Computed values

[r2SCAN] orthorhombic PbCaTi2O6 in Pmm2 (remark: doubtful): hole effective mass (harmonic mean over directions) = 1.387 m₀
[LDA] tetragonal CsPbBr3 in I4/mcm: computed band gap Eg = 1.74 eV
[MACE-MPA-0 (machine-learned potential)] rhombohedral Li2SbNbO6 in R3: formation energy from the elements = -2.19 eV atom⁻¹
[PET-OMat-S (machine-learned potential)] orthorhombic In2B2N3As in Pmm2 (remark: without LO-TO splitting): top zone-centre optical mode = 918 1/cm
[r2SCAN] B2PN, atomically thin sheet: min. optical phonon freq. at Γ (imag. as negative) = 102.1 1/cm
[HSE06@PBE] CdZnSi2O6 in R3, +4.5% biaxial strain in the (0001) plane: computed lowest direct bandgap = 4.347 eV
[PBEsol] monoclinic Zr3Ge3N8 in C2, (100)-plane biaxial strain: +1%: computed lowest direct bandgap = 1.524 eV
[PBE] rhombohedral MgCdSn2O6 in R3, (11-20)-plane biaxial strain: -0.75%: lattice parameter a = 5.432 angstrom, unit-cell parameter c = 14.54 angstrom, crystallographic density Dx = 6.263 g cm⁻³, mean nearest-neighbour distance = 2.087 angstrom, shortest center-to-vertex distance in the Mg coordination polyhedron = 2.090 angstrom, largest Mg–ligand distance in the first coordination shell = 2.225 angstrom
[PBE] SiGe in P-6m2, -1.5% biaxial strain in the (10-10) plane: min. optical phonon freq. at Γ (imag. as negative) = 63.91 1/cm
[PBE] orthorhombic NbRu3O8 in Cmmm: formation energy from the elements = -1.48 eV atom⁻¹
[PBEsol] rhombohedral H2TiWO6 in R3: lattice parameter a = 4.583 angstrom, unit-cell parameter c = 13.93 angstrom, crystallographic density Dx = 6.482 g cm⁻³, mean nearest-neighbour distance = 1.532 angstrom
[PBE] tetragonal CoNiSi4 in P4/mmm, (001)-plane biaxial strain: +1%: DOS near EF (about ±0.2 eV) = 0.198 states/eV per atom, energy relative to the unstrained structure = 1.396 meV atom⁻¹, average in-plane stress (tensile positive) = 1.941 GPa